DFT results

Compound & Space group & Functional & Result & experiment \\
\hline
rhombohedral NaTaO$_3$ & R3c & DFT (PBE) & volumetric mass density 6.845 g/cm³; mean distance to the closest neighbouring atom 2.063 Å; a 5.550 Å; c-axis length 13.74 Å; average distance from Na to its 6 nearest neighbors 2.580 Å & NaTaO3 (perovskite type, Pnma): density = 7.119 g/cm³ (X-ray cell volume) \\
Zr2NbSiN2 & Cm & DFT (PBEsol) & volumetric mass density 6.065 g/cm³; mean distance to the closest neighbouring atom 2.126 Å; a 9.758 Å; unit-cell parameter b 6.271 Å; c-axis length 6.738 Å; conventional-cell β 118.3 degrees & - \\
BaLiAgGeSe4 & I-4 & DFT (PBEsol) & volumetric mass density 5.249 g/cm³; mean distance to the closest neighbouring atom 2.549 Å; a 7.000 Å; c-axis length 8.271 Å; average distance from Ag to its 5 nearest neighbors 2.946 Å; average distance from Li to its 5 nearest neighbors 2.890 Å & - \\
tetragonal LaGa$_6$ & P4/nbm & DFT (PBEsol) & volumetric mass density 6.763 g/cm³; mean distance to the closest neighbouring atom 2.581 Å; a 5.971 Å; c-axis length 7.676 Å; average distance from Ga to its 5 nearest neighbors 2.697 Å & a = 6.094, c = 7.692 Å (Ga6Pu type) \\
Hf4C3N & Pm-3m & DFT (PBE) & volumetric mass density 12.82 g/cm³; mean distance to the closest neighbouring atom 2.312 Å; a 4.625 Å; average distance from C to its 6 nearest neighbors 2.312 Å; average distance from N to its 6 nearest neighbors 2.312 Å & - \\
monoclinic Hf$_2$TiMoSi$_8$ & P2 & DFT (PBE) & volumetric mass density 6.700 g/cm³; mean distance to the closest neighbouring atom 2.559 Å; a 6.062 Å; unit-cell parameter b 4.888 Å; c-axis length 6.072 Å; conventional-cell β 92.10 degrees & - \\
cubic Na$_8$Se$_3$S & Pm-3m & DFT (PBEsol) & volumetric mass density 2.507 g/cm³; mean distance to the closest neighbouring atom 2.869 Å; a 6.694 Å; average distance from S to its 8 nearest neighbors 2.855 Å; average distance from Se to its 8 nearest neighbors 2.914 Å & - \\
monoclinic In$_6$Ga$_6$P$_9$Sb$_2$As & Pm & DFT (PBEsol) & volumetric mass density 4.884 g/cm³; mean distance to the closest neighbouring atom 2.442 Å; a 7.086 Å; unit-cell parameter b 8.197 Å; c-axis length 9.979 Å; conventional-cell β 90.56 degrees & - \\
orthorhombic ScInO$_3$ & Pna2$_1$ & DFT (r2SCAN) & volumetric mass density 5.797 g/cm³; mean distance to the closest neighbouring atom 2.094 Å; a 5.555 Å; unit-cell parameter b 5.432 Å; c-axis length 7.890 Å; average distance from In to its 6 nearest neighbors 2.209 Å & - \\
orthorhombic ScGaN$_2$ & Pmmn & DFT (PBEsol) & volumetric mass density 5.729 g/cm³; mean distance to the closest neighbouring atom 2.130 Å; a 3.082 Å; unit-cell parameter b 4.438 Å; c-axis length 6.047 Å; average distance from Ga to its 6 nearest neighbors 2.154 Å & - \\
Pt2GeSi & Cm & DFT (LDA) & volumetric mass density 13.35 g/cm³; mean distance to the closest neighbouring atom 2.428 Å; a 11.94 Å; unit-cell parameter b 7.263 Å; c-axis length 5.633 Å; conventional-cell β 90.22 degrees & - \\
orthorhombic CdSnAsP & I2$_1$2$_1$2$_1$ & DFT (r2SCAN) & volumetric mass density 5.202 g/cm³; mean distance to the closest neighbouring atom 2.568 Å; a 6.001 Å; unit-cell parameter b 6.063 Å; c-axis length 11.83 Å; average distance from P to its 4 nearest neighbors 2.562 Å & - \\
monoclinic Al$_2$AsP & Cm & DFT (PBEsol) & volumetric mass density 3.066 g/cm³; mean distance to the closest neighbouring atom 2.393 Å; a 14.60 Å; unit-cell parameter b 3.937 Å; c-axis length 6.810 Å; conventional-cell β 117.8 degrees & - \\
L12 PdPt$_3$ & - & DFT (PBE) & volumetric mass density 18.53 g/cm³; mean distance to the closest neighbouring atom 2.798 Å; a 3.957 Å; average distance from Pt to its 12 nearest neighbors 2.798 Å; average distance from Pd to its 12 nearest neighbors 2.798 Å & - \\
trigonal TiMo$_2$WFe$_8$ & P3m1 & DFT (LDA) & volumetric mass density 10.56 g/cm³; mean distance to the closest neighbouring atom 2.389 Å; a 4.602 Å; c-axis length 7.458 Å; average distance from Mo to its 16 nearest neighbors 2.719 Å; average distance from W to its 16 nearest neighbors 2.716 Å & - \\
Ca2HfZrS6 & Pmc21 & DFT (PBEsol) & volumetric mass density 4.319 g/cm³; mean distance to the closest neighbouring atom 2.563 Å; a 3.685 Å; unit-cell parameter b 13.81 Å; c-axis length 8.191 Å; average distance from Zr to its 6 nearest neighbors 2.547 Å & - \\